First-principles data

(101)-oriented α-cristobalite SiO2 with 4.9 single surface silanol groups per square nanometer, etch step (*O)3SiF + H2O(g) + H2O(g) → (*O)2SiF(OH) + *OH + H2O(g) (H2O breaking the Si-O back bond, with a second H2O as the proton's relay), 1.63 nm² supercell | rev-vdW-DF2//r2SCAN+rVV10 (remark: not checked against measurements) | energy change on co-adsorbing the two unreacted molecules (negative means bound) -1.13 eV | energy of the separated products relative to the separated reactants 0.38 eV | reaction energy from separated reactants to separated products at the most favorable site found -0.14 eV | reaction energy ΔEr (free reactants to adsorbed products, desorption excluded) -0.03 eV
4H-SiC in P63mc, interstitial C next to interstitial O, 4H polytype, charge +1, spin 1/2, about Cs symmetry, nucleus: C with 1 O at 1.46 Å, 1 C at 1.48 Å and 2 Si at 1.86 Å, 1.48 Å from the atom with the most spin | HSE06 | smallest-magnitude principal component of the carbon-13 HFC tensor -12.9 MHz | middle principal component of the carbon-13 HFC tensor (ordered by magnitude) -23.9 MHz | ¹³C hyperfine tensor eigenvalue with the largest absolute value -26.2 MHz | core-polarization contribution to the ¹³C isotropic hyperfine coupling constant -1.79 MHz
gas-phase EI fragmentation pathway WHF2 + e⁻ → WF2 + H⁺ + 2e⁻ | PBE0-D3(BJ)//ωB97X-D3(BJ) (remark: not checked against measurements; a ground state's spin is unsure) | 0 K thermochemical threshold energy 16.36 eV
the aqueous equilibrium [Co(NH3)3(H2O)3]²⁺ ⇌ [Co(NH3)3(OH)]⁺ + 2 H2O + H⁺ | PBE0-D3(BJ)/SMD//B3LYP-D4 with 12 explicit outer waters (remark: the same calculation in ωB97M-V/SMD missed its lab check; the method's mean absolute error on like measurements is 2.2 log units) | acid dissociation exponent at 25 °C 7.9
gas-phase dissociative ionization e⁻ + AsH2(vinyl) → AsH(vinyl) + H⁺ + 2 e⁻ | PBE0-D3(BJ)//ωB97X-D3(BJ) (remark: not checked against measurements) | 0 K thermochemical threshold energy 16.47 eV
bare monoclinic HfO2(-111), ordered monolayer of the phosphonic acid C12H27O3P (R-PO(OH)2 → RPO3H* + H*, R = dodecyl, H* on a surface anion) | optB88-vdW on rev-vdW-DF2 geometries (remark: not checked against measurements; a small difference, which magnifies errors; at one density or more, a proton has passed between the heads, so the equation gives their average form; at one density or more, protons moved, so the layer isn't quite the equation's product) | ΔE per added molecule (2.29 → 4.58 molecules/nm², ΔE < 0 favorable) -3.2 eV
amorphous 1:1:2 indium-gallium-zinc oxide, Zn atom (neighbours O at 1.88, 1.91 and 1.97 Å; nearest metal Ga at 2.88 Å; 2.0 Å from the defect) at an O vacancy (charge +1; the missing O was bonded to 1 Ga and 3 Zn; nearest metals Ga at 1.6 Å, Zn at 2.0 Å, Zn at 2.1 Å, Zn at 2.3 Å and Zn at 3.3 Å) | r2SCAN (remark: a learned potential made the glass; this form is never the stable one in HSE06) | l = 0 component of the spin population in the atom's PAW augmentation sphere 0.005 electrons | p-orbital spin population in the atom's PAW sphere 0.017 electrons | d-orbital spin population in the atom's PAW sphere 0.019 electrons
amorphous Ta2O5 with 4.7×10¹⁴ OH/cm², HfCl4 adsorbed, 1.27 nm² surface unit cell | transition-state theory on ωB97M-V//r2SCAN+rVV10 (remark: not checked against measurements; one patch of a glass that a learned potential made; the slab has a lower form) | Arrhenius activation energy for molecular desorption (250 °C) 2.25 eV | log10 of the molecular desorption rate constant in s⁻¹ at 150 °C -8.9 | log10 of the molecular desorption rate constant in s⁻¹ at 250 °C -3.8 | log10 of the molecular desorption rate constant in s⁻¹ at 350 °C -0.3 | log10 of the molecular desorption rate constant in s⁻¹ at 450 °C 2.2
tetragonal LuAu2 in I4/mmm, #139, structure optimized with r2SCAN | PBEsol | (ρ₀λ)_a, constant mean free path 16.1 ×10⁻¹⁶ Ω m² | ρ₀λ product along c (constant mean free path approximation) 14.1 ×10⁻¹⁶ Ω m² | ρλ (constant λ, from direction-averaged σ) 15.4 ×10⁻¹⁶ Ω m²
amorphous 2:2:1 indium-gallium-zinc oxide, In atom (bonded to 6 O at 2.07 to 2.59 Å), quenched, defect-free, sample ID 2 | r2SCAN (remark: such values missed their lab check, which had only other elements; a learned potential made the glass) | ¹¹⁵In quadrupolar coupling constant C_Q 250 MHz | EFG asymmetry parameter η 0.83
amorphous 4:2:3 indium-gallium-zinc oxide, In atom (bonded to 5 O at 2.07 to 2.19 Å), quenched, defect-free, sample ID 5 | r2SCAN (remark: such values missed their lab check, which had only other elements; a learned potential made the glass) | ¹¹⁵In quadrupolar coupling constant C_Q 103 MHz | EFG asymmetry parameter η 0.18
surface-hydroxylated α-Al2O3(0001) with bridge-bonded OH at an areal density of 15.3 nm⁻², band of the C-C stretch of CH bonded to two C and Hf (mixed with the bend of CH bonded to two C and Hf; the highest in wavenumber of 4 such; one mode per cell) at the reacting site after the step O-H* + Hf(MeCp)2Me(OMe) → O-Hf(MeCp)2(OMe)* + CH4, 1.4 nm² supercell | PBEsol (remark: not checked against measurements; the product may have lower forms) | IR intensity per cell with the field normal to the surface 0.0 km/mol